Calculated properties

r2SCAN+rVV10 run on silicon (100) surface in the 2×1 reconstruction with one fluorine atom at each end of every dimer, etch step (*Si)SiF3 + HCl(g) → *SiH + SiClF3(g) (HCl breaking the last Si-Si back bond; once the site has reacted with 2 F2), in-plane cell area of 1.18 nm² (remark: its k-points omit Γ, so the gap may be too wide) finished: theoretical pre-reaction bandgap of the thin slab with surface states = 1.63 eV, theoretical gap between the highest occupied and lowest unoccupied levels of the thin slab at the TS, including surface states = 1.56 eV